Calculated properties

Formula	Symmetry	System	Theory	Work function [eV]
(010) Fe4ZrSi2 surface	#58	-	DFT (r2SCAN)	3.82
(11-2) Mo5Ti surface	#12	-	DFT (r2SCAN)	4.54
VZn2	I4/mmm	(001) surface	DFT (r2SCAN)	4.44
(010) GaCo2Fe8 surface	#12	-	DFT (r2SCAN)	3.83
(111) WTi surface	#65	-	DFT (r2SCAN)	4.60
(103) Zn2Mg5Ca surface	#71	-	DFT (r2SCAN)	3.57
(103) Ni2PrGe2 surface	#139	spin polarization neglected	DFT (r2SCAN)	3.97
Fe10AlB3	Fm-3m	(100) surface	DFT (r2SCAN)	4.41